Q: What does r2SCAN+U give for Li3V4O8 (C2/m)?
A: The calculated minimum direct band gap is 1.06 eV.